Calculated properties

| formula | case | method | remark | transition level above valence band of Si0.5Ge0.5 (+1/0) [eV] |
|---|---|---|---|---|
| a Ge dangling bond (backed by two Si and one Ge) with Sb in place of the Ge near the interface of SiO2 on relaxed Si0.5Ge0.5(001) | 0.9 Å into the Si0.5Ge0.5 from interface 1 | TASK | one site in one model; one charge is only metastable; the same calculation in HSE06 missed its lab check | -1.87 |